Calculated properties

Calculations on the WCl5 + NiPr2 dissociation channel of the isolated WCl5(NiPr2) molecule with PBE0-D3(BJ)//ωB97X-D3(BJ) (remark: not checked against measurements) yield a BDE(0 K) of 1.83 eV.
With CCSD(T)//ωB97X-D3(BJ), we obtain for OsOCl4 → OsCl4 + O (gas phase) (remark: not checked against measurements; some of this molecule's thresholds have a large triples correction; a ground state's spin is unsure) a BDE(0 K) of 4.80 eV.
With r²SCAN-D4//ωB97X-D3(BJ), we obtain for the gas-phase dissociation La(vinyl)3 → La(vinyl)2 + C2H3 (remark: not checked against measurements) a BDE(0 K) of 3.07 eV.
Calculations on the gas-phase dissociation W(vtms)(CO)4 → W(vtms)(CO)3 + CO (vtms: vinyltrimethylsilane) with ωB97M-V//ωB97X-D3(BJ) (remark: not checked against measurements) yield a BDE(0 K) of 1.45 eV.
Calculations on gas-phase removal of the pyridine ligand from SiCl2(py) to give bare SiCl2 (py: pyridine) with CCSD(T)//ωB97X-D3(BJ) (remark: not checked against measurements) yield a BDE(0 K) of 1.04 eV.
With ωB97M-V//ωB97X-D3(BJ), we obtain for the gas-phase dissociation Hf(NHtBu)(OMe)3 → Hf(OMe)3 + NHtBu (remark: not checked against measurements) a BDE(0 K) of 4.35 eV.
Calculations on the gas-phase dissociation Y(NH2)(OEt)2 → Y(OEt)2 + NH2 with CCSD(T)//ωB97X-D3(BJ) (remark: not checked against measurements) yield a BDE(0 K) of 4.04 eV.
Calculations on the gas-phase dissociation LaCp2(SiH3) → LaCp(SiH3) + Cp with r²SCAN-D4//ωB97X-D3(BJ) (remark: not checked against measurements) yield a BDE(0 K) of 4.17 eV.
Calculations on the gas-phase dissociation Hf(OMe)3(OSiMe3) → Hf(OMe)3 + OSiMe3 with r²SCAN-D4//ωB97X-D3(BJ) (remark: not checked against measurements) yield a BDE(0 K) of 5.74 eV.
With B2GP-PLYP-D3(BJ)//ωB97X-D3(BJ), we obtain for the gas-phase dissociation CrCp(CO)2(NO) → Cr(CO)2(NO) + Cp (remark: not checked against measurements; the double hybrid and the other functionals disagree) a BDE(0 K) of 6.69 eV.
With B2GP-PLYP-D3(BJ)//ωB97X-D3(BJ), we obtain for the gas-phase dissociation SbH2(OtBu) → SbH(OtBu) + H (remark: not checked against measurements) a BDE(0 K) of 2.61 eV.
Calculations on the gas-phase dissociation Co(NH2)(iPr-amd) → Co(NH2) + iPr-amd (iPr-amd: N,N'-diisopropylacetamidinato) with ωB97M-V//ωB97X-D3(BJ) (remark: not checked against measurements; spin-contaminated) yield a BDE(0 K) of 3.93 eV.
Calculations on the gas-phase dissociation Ni(CO)(PMe3) → Ni(CO) + PMe3 with CCSD(T)//ωB97X-D3(BJ) (remark: not checked against measurements; some of this molecule's thresholds have a large triples correction) yield a BDE(0 K) of 2.05 eV.
Calculations on the gas-phase dissociation TeH(hmds) → Te(hmds) + H (hmds: bis(trimethylsilyl)amido) with ωB97M-V//ωB97X-D3(BJ) (remark: not checked against measurements) yield a BDE(0 K) of 2.55 eV.
Calculations on the gas-phase dissociation MgCl(NEtMe) → MgCl + NEtMe with B2GP-PLYP-D3(BJ)//ωB97X-D3(BJ) (remark: not checked against measurements) yield a BDE(0 K) of 2.90 eV.
Calculations on the gas-phase dissociation VH(OEt)3 → VH(OEt)2 + OEt with ωB97M-V//ωB97X-D3(BJ) (remark: not checked against measurements; a structure keeps a stray imaginary mode) yield a BDE(0 K) of 3.20 eV.
Calculations on TeH–N(SiMe3)2 bond cleavage in gaseous TeH[N(SiMe3)2], releasing N(SiMe3)2 (hmds: bis(trimethylsilyl)amido) with r²SCAN-D4//ωB97X-D3(BJ) (remark: not checked against measurements) yield a BDE(0 K) of 2.06 eV.
With r²SCAN-D4//ωB97X-D3(BJ), we obtain for the gas-phase dissociation Hf(NHMe)(NMe2)3 → Hf(NHMe)(NMe2)2 + NMe2 (remark: not checked against measurements) a BDE(0 K) of 3.80 eV.
Calculations on the gas-phase dissociation PhNMe2 → C8H10N (SMILES [CH2]N(C)c1ccccc1) + H (parent molecule: N,N-dimethylaniline) with CCSD(T)//ωB97X-D3(BJ) (remark: not checked against measurements) yield a BDE(0 K) of 3.83 eV.
Calculations on the gas-phase dissociation LaH(NEtMe)2 → La(NEtMe)2 + H with ωB97M-V//ωB97X-D3(BJ) (remark: not checked against measurements) yield a BDE(0 K) of 3.05 eV.
Calculations on the gas-phase dissociation Mg(OH)(acac) → Mg(acac) + OH (acac: acetylacetonato) with ωB97M-V//ωB97X-D3(BJ) (remark: not checked against measurements) yield a BDE(0 K) of 4.97 eV.
With r²SCAN-D4//ωB97X-D3(BJ), we obtain for the Cr(CO)2 + C6H6 dissociation channel of the isolated Cr(C6H6)(CO)2 molecule (remark: not checked against measurements; a ground state's spin is unsure) a BDE(0 K) of 2.29 eV.
Calculations on the gas-phase dissociation S(OH)(OtBu) → S(OtBu) + OH with B2GP-PLYP-D3(BJ)//ωB97X-D3(BJ) (remark: not checked against measurements) yield a BDE(0 K) of 2.98 eV.
Calculations on the gas-phase dissociation SnMe3(NiPr2) → SnMe3 + NiPr2 with ωB97M-V//ωB97X-D3(BJ) (remark: not checked against measurements) yield a BDE(0 K) of 2.69 eV.
With CCSD(T)//ωB97X-D3(BJ), we obtain for the gas-phase dissociation Hnacnac → CH3NC(CH3)CHC(CH3)NH + CH3 (parent molecule: N,N'-dimethyl-2,4-pentanediimine (enamine)) (remark: not checked against measurements) a BDE(0 K) of 3.07 eV.